Simulation summary

Q: What does DFT (r2SCAN) give for a Zn atom (bonded to 4 O; 2.94 Å from the defect) at an O vacancy holding one H (charge -1; as H on metal; the missing O was bonded to 4 Zn; nearest metals Zn at 1.6 Å, Zn at 1.8 Å, Zn at 1.9 Å, Zn at 2.1 Å and Zn at 2.9 Å) in amorphous Ga-Zn oxide (Ga:Zn = 1:2) (remark: not checked against measurements; a learned potential made the glass; it may ionize in a larger cell; metals trap two of the electrons, and in HSE06 such forms are almost never as stable as charge +1; without the cell's charged background, about 0.2 eV higher per unit of positive charge; with the core hole its sign may differ)?
A: The initial-state Zn 1s binding-energy shift (relative to its element's mean in the defect-free film) is -0.05 eV and the initial-state Zn 1s binding-energy shift (relative to the same atom without the defect) is 0.11 eV.

Task: estimate the rev-vdW-DF2 result for O penetration into Al$_{3}$Sc(111) (Al/Sc termination) (1.1 × 10¹⁴ O atoms/cm², migration from the most favorable site no deeper than 2.15 Å to the most favorable one 2.15–4.3 Å deep) (remark: not checked against measurements).
Answer: overall barrier (without zero-point energy) 0.45 eV, zero-point correction to the barrier -0.02 eV and rate prefactor (300 °C) 6.2e+12 s⁻¹

Task: estimate the DFT (r2SCAN) result for a +2 charged peroxide defect (self-trapped holes) in amorphous indium gallium zinc oxide (In:Ga:Zn = 1:4:1) (on atoms up to a few Å from a valence-band-edge O atom initially bound to Ga at 1.82 Å, Zn at 2.00 Å and In at 2.12 Å) (remark: a learned potential made the glass; not checked against measurements, and a related check on crystals missed; one site in one model; the holes would rather be in the valence band).
Answer: transition level below conduction band (+2/0) 2.02 eV and transition level above valence band (+2/0) -0.33 eV

Task: estimate the G0W0@r2SCAN + r2SCAN relaxation energies result for silicon-site potassium (K$_{\mathrm{Si}}$) in disilicon dinitride oxide (space group Cmc2$_{1}$) (remark: the host's gap may be too narrow; the carriers probably lie mostly on the host's atoms; a doubtful quasiparticle; not converged with the cell's size; not checked against measurements).
Answer: transition level above valence band (+2/+1) 1.45 eV